r2SCAN+rVV10 predicts that a Ga atom (bonded to 3 F, and to Cu of the surface) of intact adsorbed GaF3 on clean Cu(111) (adsorbed at an areal density of 1.14/nm²) has a Ga-F bond length (min) of 1.74 angstrom, a d_max(Ga–F) of 1.87 angstrom, a length of the Ga-Cu bond to the substrate of 2.35 angstrom and a height above the topmost non-hydrogen atom of the adsorbate-free surface of 2.1 angstrom.